| Formula | Symmetry | System | Method | Remark | Substitution energy [eV] |
|---|---|---|---|---|---|
| Na3Li3Bi2 | P-6m2 | Te substituting for Bi (next to 2 Li and 9 Na), 1 in 6 | revPBE+D3(BJ) | doubtful: it includes the strain energy of another functional's geometry | -0.65 |
| rhombohedral Li2ZrWO6 | #146 | Mo-on-W substitution (Mo_W), 1 out of 4 | BLYP | doubtful: it includes the strain energy of another functional's geometry | 1.23 |
| molybdenum disulfide | - | As-on-S substitution (As_S) in a sheet, 1 out of 24 | PET-OMat-S (machine-learned potential) | - | 1.38 |
| tetragonal ordered SrZr0.5Ti0.5O3 | #87 | Sb-on-Zr substitution (Sb_Zr), 1 out of 4 | DFT (PBEsol) | doubtful | 7.18 |
| rhombohedral ordered HgSe0.5Te0.5 | #160 | Al-on-Hg substitution (Al_Hg) (next to 1 Se and 3 Te), 1 out of 14 | r2SCAN meta-GGA | - | -0.94 |
| Au3AsS3 | R3c | Sb substituting for As, 1 in 4 | DFT (PBE) | doubtful: it includes the strain energy of another functional's geometry | -0.32 |
| monoclinic ordered MoS0.75Te1.25 | #8 | Se-on-S substitution (Se_S) (site 3 of 3), 1 out of 6 | r2SCAN+rVV10 | - | 0.41 |
| tetragonal barium zirconate | #140 | Sb-on-Zr substitution (Sb_Zr), 1 out of 6 | r2SCAN meta-GGA | - | 7.78 |
| trigonal Al2Cu | #164 | Ag-on-Cu substitution (Ag_Cu), 1 out of 9 | TPSS | doubtful: it includes the strain energy of another functional's geometry | 0.26 |
| rhombohedral bismuth ferrite | #161 | Sn-on-Bi substitution (Sn_Bi), 1 out of 6 | revPBE | doubtful: it includes the strain energy of another functional's geometry | 0.20 |
| trigonal WSSe | #164 | As-on-S substitution (As_S), 1 out of 8 | DFT (PBE) | doubtful: it includes the strain energy of another functional's geometry | 1.94 |
| orthorhombic TiTaAl2 | #47 | Mo-on-Ta substitution (Mo_Ta), 1 out of 8 | r2SCAN meta-GGA | doubtful: it includes the strain energy of another functional's geometry | 0.16 |
| YSc2N3 | P-3m1 | Ti substituting for Sc, 1 in 8 | DFT (PBE) | doubtful: it includes the strain energy of another functional's geometry | 0.41 |
| IrPt3Si4 | Pm | Mn substituting for Ir, 1 in 4 | r2SCAN meta-GGA | doubtful: it includes the strain energy of another functional's geometry | 0.94 |
| rhombohedral PbB2GeO6 | #148 | Bi-on-Pb substitution (Bi_Pb), 1 out of 4 | DFT-LDA | doubtful: it includes the strain energy of another functional's geometry | 2.42 |
| trigonal Ti5NbN6 | #164 | Hf-on-Nb substitution (Hf_Nb), 1 out of 4 | r2SCAN meta-GGA | doubtful: two programs disagree under PBEsol | -1.50 |